DFT results

| Compound | Space group | Case | Theory | Result |
|---|---|---|---|---|
| Ag₄AlLa₅ | P4/mmm, #123 | (101) surface plane, 11.0 Å thick film | r²SCAN | WF 3.05 eV |
| O₃SrV | P2₁/m, #11 | Bi_V center, 1 out of 6 | HSEsol | theoretical occupied-unoccupied gap 1.832 eV; total spin magnetic moment of the cell 4 μ_B; maximum site-projected spin moment 0.782 μ_B |